Calculations on the reaction O-H* + [Cu(iPr-amd)]2 → O-Cu2(iPr-amd)* + HiPr-amd (first ligand exchange; iPr-amd = N,N'-diisopropylacetamidinato) on α-cristobalite SiO2(101) slab with 4.9 single Si–OH groups per square nanometer of surface (1.63 nm² cell) with HSE06-D3(BJ)//r2SCAN+rVV10 yield a lowest unoccupied level of the slab (after the step, with any gaseous product gone, relative to vacuum) of -0.75 eV.
With HSE06, we obtain for the S–Li complex (SO–LiZn) in wurtzite zinc(II) oxide [P63mc] (charge 0, spin 1/2, about Cs symmetry, nucleus: O with 4 Zn at 1.95 to 1.99 Å, 3.34 Å from the atom with the most spin, mean of 2 alike) (remark: this charge is never the stable one) a principal ¹⁷O hyperfine value (smallest in size) of 0.40 MHz, a principal ¹⁷O hyperfine value (middle in size) of 0.45 MHz, a principal ¹⁷O hyperfine value (largest in size) of -19.2 MHz and a core-polarization part of the isotropic ¹⁷O hyperfine coupling of 5.63 MHz.
With r2SCAN-D4//ωB97X-D3(BJ), we obtain for the gas-phase dissociative ionization e⁻ + Pt(CO)3(SMe2) → Pt(CO)3⁺ + Me2S + 2 e⁻ (remark: not checked against measurements) a thermochemical threshold energy at 0 K of 9.31 eV.
Calculations on the protonolysis reaction IrCl(CO)3 + HN(CH3)2 → Ir(N(CH3)2)(CO)3 + HCl in the gas phase with CCSD(T)//ωB97X-D3(BJ) (remark: the same calculation in ωB97M-V missed its lab check on transition metals' reaction enthalpies) yield a reaction enthalpy at 298 K of 83.0 kJ/mol.
With HSE06 on r2SCAN geometries, we obtain for an O atom (bonded to 2 In and 1 Ga at 1.87 to 2.15 Å) in a-In–Ga–Zn–O with cation ratio In:Ga:Zn = 1:4:1 (defect-free, quenched sample 6) (remark: such values missed their lab check; a learned potential made the glass) a quadrupole coupling C_Q of ¹⁷O of 6.15 MHz.
With LDA, we obtain for polar orthorhombic (Pca21) Hf0.5Zr0.5O2 with Sr on 6.25% of the cation sites and compensating vacancies on 3.12% of the O sites ((001) film at -2% biaxial strain, one quasi-random Hf15Zr15Sr2O62 cell, lowest unconstrained path found for polarization reversal in 32 formula units) (remark: not checked against measurements; the path passes a structure below both polar states) a switching barrier of 13.2 meV per formula unit.
With PBEsol ΔSCF on r2SCAN+rVV10 geometries, we obtain for a C atom (in C11H20O2; bonded to 4 C; C-C 1.52 to 1.54 Å) of reacted 2,2,6,6-tetramethyl-3,5-heptanedione (enol) (inserted into a surface Si-N bond) on non-crystalline Si3N4 functionalized with NH2 at 4.3 groups/nm² and NH at 4.3 groups/nm² (coverage 0.43 per nm²) (remark: its lab check passed, but had no case like this; one small patch, and a learned potential made the glass; the surface is metastable, as it has a lower form; other products may be lower) a core-level C 1s binding energy (from the vacuum level of the adsorbate-free surface, calibrated to one measured line) of 289.81 eV.
Calculations on an O atom (bonded to 1 Ga and 2 Zn; 3.19 Å from the defect) at an O vacancy (charge 0; the missing O was bonded to 2 In and 2 Zn; nearest metals In at 1.6 Å, Zn at 1.8 Å, In at 2.3 Å, Zn at 2.5 Å and Zn at 3.4 Å) in amorphous In-Ga-Zn oxide (In:Ga:Zn = 2:1:3) with HSE06 on r2SCAN geometries (remark: such values missed their lab check; a learned potential made the glass) yield a quadrupole coupling C_Q of ¹⁷O of 5.87 MHz.
With PBEsol, we obtain for Mg diffusion along the coincidence interface of Cu(111) with O-terminated α-quartz SiO2(0001) (matched at 4:1 surface cells, rotated by 0°, SiO2 strained by 2.8% and 2.8%) (remark: the same calculation in r2SCAN missed its lab check; an idealized interface; may depend on the cell's width) a migration barrier of the Mg interstitial or interstitialcy (along [1-21]) of 1.38 eV.
With LDA on rescaled PBEsol geometries, we obtain for the step along the [0-11] direction, of the type produced by an offcut toward (100), on the (211)-oriented surface of cubic tungsten (W) [Im-3m] (unreconstructed, one layer high) (remark: the same calculation in r2SCAN+rVV10 missed its lab check; depends on the convention for the terraces' area, here their perpendicular projection) a step formation energy per length (extrapolated to an isolated step from terraces 4.6 to 15.5 Å wide) of 151.2 meV/Å.
With B3LYP-D4/C-PCM, we obtain for TS2 (Zr(OH)3-OZr(OH)3 + H2SO4, Zr–O cleavage, ZrO2 cluster model, aq.) (3 further explicit waters, etchant at 1 mol/L, its parts already together, a path on which the metal first binds the new group; at this point: H transfer) a Zr-O distance (bond to the leaving group) of 2.084 Å and a magnitude of the imaginary frequency of 815 cm-1.
With PBEsol, we obtain for a random distribution of Nb on the Al sublattice of cubic aluminum (Al) [Fm-3m] (5.8 per 100 lattice sites) a shortest distance from Nb to the nearest Nb of 2.84 Å, a shortest distance from Nb to the nearest Al of 2.73 Å and a shortest distance from Al to the nearest Al of 2.71 Å.
With HSE06 ΔSCF on r2SCAN+rVV10 geometries, we obtain for a surface O atom (bonded to 5 Mg, and to Si of the adsorbate; 0.1 Å above the adsorbate-free surface's top heavy atom) beside intact adsorbed SiH3(NMe2) on clean MgO(100) surface (coverage 0.71 per nm²) (remark: its lab check passed, but had no case like this) a core-level O 1s binding energy (from the vacuum level of the adsorbate-free surface, calibrated to one measured line) of 535.24 eV and a core-level O 1s binding-energy shift (relative to the substrate's own line) of 1.55 eV.
With G0W0@ωB97X-D3(BJ)//ωB97X-D3(BJ), we obtain for gaseous YCl2(OSiMe3) (name: dichloro(trimethylsiloxo)yttrium) (remark: not checked against measurements) a binding energy of occupied level 13 (counted from the highest, with levels of like energy grouped) of 23.0 eV, a binding energy of occupied level 14 (counted from the highest, with levels of like energy grouped) of 23.7 eV, a binding energy of occupied level 15 (counted from the highest, with levels of like energy grouped) of 28.6 eV and a binding energy of occupied level 16 (counted from the highest, with levels of like energy grouped) of 33.7 eV.
Calculations on a single Sc dopant replacing a host atom 1.2 Å under the Cu(110) surface with BEEF-vdW on rescaled rev-vdW-DF2 geometries (remark: the same calculation in rev-vdW-DF2 missed its lab check on pure metals) yield a substitution energy (Sc taken from solid Sc, Cu returned to solid Cu) of -0.42 eV and a segregation energy (from the like site 3.7 Å deep, negative if this site is favored) of -0.23 eV.
With ωB97M-V/SMD//B3LYP-D4, we obtain for Y-O bond breaking by HF2⁻(aq) in Y2O3 modeled as an Y(OH)2(H2O)-OY(OH)2(H2O) cluster (3 further explicit waters, etchant at 1 mol/L, a path on which the metal first binds the new group) (remark: this method missed its lab check; the metal has fewer neighbors than in many solids, so may react far more easily than its film; the metal may hold too few waters; ωB97M-V's barriers on metals are below measured ones; forms with a further bridge, which can be much lower, were left out) a continuum solvation part of the Gibbs energy barrier at 25 °C of -25.6 kJ/mol, a zero-point part of the Gibbs energy barrier at 25 °C of -4.7 kJ/mol, a thermal enthalpy part of the Gibbs energy barrier at 25 °C of -2.5 kJ/mol and an entropic (-TΔS) part of the Gibbs energy barrier at 25 °C of 2.8 kJ/mol.
Calculations on an O atom (bonded to 3 Ga at 1.89 to 1.95 Å) in amorphous oxide of In and Ga in the atomic ratio 1:5 (defect-free, quenched sample 5) with r²SCAN (remark: such values missed their lab check; a learned potential made the glass) yield a quadrupole coupling C_Q of ¹⁷O of 6.42 MHz and a field-gradient asymmetry η of 0.12.
Calculations on the bimolecular oxidative-addition reaction between Mo(CH2CHCHCH2)2(g) and Si2H6(g) producing Mo(CH2CHCHCH2)2(SiH3)2(g) with transition-state theory with Eckart tunneling on PW6B95-D3(BJ)//ωB97X-D3(BJ) (remark: the same calculation in ωB97M-V missed its lab check on rates; needs a change of spin, so may be far slower; may be far slower at low pressure; a path in another spin may be far faster) yield a log10 of the rate constant in cm³ molecule⁻¹ s⁻¹ (100 °C, triplet path, high-pressure limit) of -16.8, a log10 of the rate constant in cm³ molecule⁻¹ s⁻¹ (200 °C, triplet path, high-pressure limit) of -16.5, a log10 of the rate constant in cm³ molecule⁻¹ s⁻¹ (300 °C, triplet path, high-pressure limit) of -16.2 and a log10 of the rate constant in cm³ molecule⁻¹ s⁻¹ (400 °C, triplet path, high-pressure limit) of -15.9.
Calculations on the Al(CH3CH(CH2)CH3)2I adsorbate on the Al-terminated ZrAl3(110) surface (D0₂₃ structure) with r2SCAN+rVV10//rev-vdW-DF2 (remark: the same calculation in rev-vdW-DF2 missed its lab check; some starts fell apart, so it may be short-lived) yield an adsorption energy (negative if bound) of -1.76 eV and a formation energy (against Al(s), CH4(g), HI(g) and H2(g)) of 2.95 eV.
Calculations on MoO2Br2(ads) → MoOBr2(ads) + O(ads) on Mo(110) at a CO precoverage of 10.7 nm⁻² (1.12 nm² cell) with r2SCAN+rVV10//rev-vdW-DF2 (remark: the same calculation in rev-vdW-DF2 missed its lab check on clean surfaces' barriers; it may split as it lands; the saddle has no imaginary mode on a rigid slab; further bonds break past the saddle) yield an activation barrier from the adsorbed reactant of 0.71 eV.
Calculations on a surface Ta atom (bonded to 5 N, and to O of the adsorbate; 0.4 Å below the adsorbate-free surface's top heavy atom) beside intact adsorbed acetone on clean (100) facet of the cubic polymorph of TaN (distorted structure) (coverage 0.65 per nm²) with r2SCAN+rVV10 (remark: the thin slab distorts; the surface is metastable, as it has a lower form) yield a shortest bond length Ta-N of 2.21 Å, a longest bond length Ta-N of 2.39 Å and a bond length Ta-O (to the adsorbate) of 1.91 Å.
With ωB97M-V//r2SCAN+rVV10, we obtain for HBr adsorbed on AlN(10-10), with one OH on each top Al and one H on each top N (coverage 1.08 per nm², reacted: split into Br (unbound) and H (on O), 1 Br-H bond opened) (remark: not checked against measurements; the surface is metastable, as it has a lower form; other products may be lower) a reactive adsorption energy from the gas (negative if exothermic) of -0.80 eV.
Calculations on a Ga atom (bonded to 5 O; 3.08 Å from the defect) at interstitial H (charge -1; as H on metal; nearest metals Ga at 1.6 Å, Ga at 2.3 Å, Ga at 3.0 Å, Ga at 3.1 Å and Ga at 3.2 Å) in amorphous Ga2O3 with LAK on r2SCAN geometries (remark: such values missed their lab check; a learned potential made the glass; usually not the lowest form at this charge) yield a quadrupole coupling C_Q of ⁷¹Ga of 18.5 MHz.
Calculations on the reaction SiH2Cl2* → SiHCl2* + H* on Si-terminated PtSi(011) (axes b < a < c) precovered with 3.8 CH2CHCH2 per nm² (1.58 nm² cell) with harmonic transition-state theory on rev-vdW-DF2 (remark: this method missed its lab check on clean surfaces' barriers) yield a log10 of the forward rate constant in s⁻¹ (200 °C) of 3.2, a log10 of the forward rate constant in s⁻¹ (300 °C) of 4.6, a log10 of the forward rate constant in s⁻¹ (400 °C) of 5.6, a log10 of the backward rate constant in s⁻¹ (300 °C, per site at unit coverages) of 0.6 and a log10 of the reaction probability per collision from the gas (300 °C, if the layer doesn't block it) of -7.8.